{"formula": "amorphous In-Ga-Zn oxide (In:Ga:Zn = 4:1:1)", "case": "102 O atoms, defect-free, quenched sample 5", "xc": "r2SCAN meta-GGA", "remark": "not checked against measurements; a learned potential made the glass", "site-to-site standard deviation of the initial-state oxygen 1s core-level shift [eV]": 0.30, "initial-state min(EB) − ⟨EB⟩ for O 1s [eV]": -0.82, "maximum initial-state O 1s binding-energy shift relative to the mean over these atoms [eV]": 0.86}